Calculated properties

At the HSE06 hybrid DFT level, a complex of an O vacancy and N substituting for O in β-Ga2O3 (charge +2, spin 1/2, on the O site with 4 Ga at a mean 2.01 Å and the O site with 3 Ga at a mean 1.87 Å, about C1 symmetry, nucleus: Ga with 6 O at 1.92 to 2.09 Å, 3.43 Å from the atom with the most spin) (remark: the isotropic part lacks core polarization) shows a smallest-magnitude principal value of the ⁶⁹Ga hyperfine tensor of -5.36 MHz, a ⁶⁹Ga A-tensor eigenvalue of intermediate magnitude of -6.50 MHz and a ⁶⁹Ga principal hyperfine coupling constant (largest in magnitude) of -6.51 MHz.
According to r2SCAN+rVV10, an antiparallel bilayer of SnS2 with its upper layer shifted 5/12 of the cell's long diagonal from AbC CbA stacking (at -2% biaxial strain, sites lettered from the bottom, anions in capitals, AbC AcB is at 1/3) (remark: not checked against measurements) has a total energy relative to the AbC AcB stacking of 8.27 meV per unit cell, a vdW gap d_vdW (atomic plane to atomic plane) of 3.175 Å and a potential step ΔV (upper minus lower vacuum) of 0.9 mV.
According to one-shot HSE06 on r2SCAN+rVV10 orbitals and geometries, a freestanding HfO2 membrane with (001) faces and 6 cation layers, derived from the polar oIII polymorph (Pca2_1) (polar axis c, with 2 × (O added as a peroxide) on each face per 26 Å² cell, faces named by its polarization as cut) (remark: not checked against measurements; the film left that phase as it relaxed, and what it became depends on the search; rough, as the bare film leaves this phase) has a ΔE per O added as peroxide (from bare film + O2, ΔE < 0 favourable) of 0.499 eV.
According to ωB97M-V//ωB97X-D3(BJ), PdOBr⁺ → PdO⁺ + Br (gas phase) (remark: not checked against measurements; a ground state's spin is unsure; spin-contaminated) has an energy of dissociation at 0 K of 1.29 eV.
At the scalar-relativistic r2SCAN level, an isolated S⁰–Cl⁰ atom pair (lowest electronic state found, spin-unrestricted) shows a ⟨S**2⟩ at r = 0.15 Å of 0.76, a ⟨S**2⟩ at r = 0.2 Å of 0.75, a ⟨S**2⟩ at r = 0.25 Å of 0.75, a ⟨S**2⟩ at r = 0.3 Å of 0.75, a ⟨S**2⟩ at r = 0.35 Å of 0.75 and a ⟨S**2⟩ at r = 0.4 Å of 0.75.
According to r2SCAN on HSE06 geometries, an oxygen divacancy in A-La2O3 (charge -3, spin 3/2, on the O site with 4 La at a mean 2.39 Å and the O site with 4 La at a mean 2.39 Å, about C2h symmetry, nucleus: O with 4 La at 2.31 to 2.42 Å, 2.4 Å from the atom with the most spin, mean of 4 alike) (remark: the ground state is unsure) has an electric quadrupole interaction constant eQV_zz/h of O-17 of 1.09 MHz and an atomic spin population (Voronoi partitioning) of 0.129 electrons.
At the r2SCAN meta-GGA level, a complex of F substituting for C and a C-on-Si antisite in 4H-SiC [No. 186] (4H polytype, charge +3, on the Si site with 4 C at 1.88 to 1.89 Å and the C site with 4 Si at 1.88 to 1.90 Å) (remark: such values missed their lab check; the frozen core may make Si's shifts 10 to 20% too large) shows an initial-state chemical shift of the Si 2p binding energy with respect to the defect-free host, averaged over 2 atoms located 2.6 Å from the center of the defect of 2.12 eV, an initial-state ΔBE(Si 2p) vs. defect-free crystal (single atom at r = 2.8 Å from defect center) of 2.03 eV and an initial-state chemical shift of the Si 2p binding energy with respect to the defect-free host, averaged over 3 atoms located 3.8 Å from the center of the defect of 1.14 eV.
At the PW6B95-D3(BJ)//ωB97X-D3(BJ) level, the gas-phase ligand exchange NiCp2 + AlCl3 → NiCpCl + AlCpCl2 (remark: not checked against measurements) shows a TS enthalpy at 298 K vs. separated reactants (triplet path, step 1 of 2) of -31.5 kJ/mol.